Simulation summary

amorphous Ga-Zn oxide (Ga:Zn = 1:1), Ga atom (bonded to 4 O; 3.68 Å from the defect) at an O vacancy holding two H (charge 0; as two H on metals; the missing O was bonded to 2 Ga and 1 Zn; nearest metals Ga at 1.8 Å, Zn at 1.9 Å, Ga at 2.2 Å, Zn at 3.2 Å and Ga at 3.2 Å) by LAK on r2SCAN geometries (remark: such values missed their lab check; a learned potential made the glass) -> ⁷¹Ga C_Q 17.8 MHz